Task: estimate the r²SCAN-D4//ωB97X-D3(BJ) result for electron-impact cracking of Cr(C2H4)(CO)4 gas to Cr(C2H4)(CO)3⁺ + CO + 2e⁻ (remark: not checked against measurements; a ground state's spin is unsure).
Answer: thermodynamic energy threshold E_thr at 0 K 9.10 eV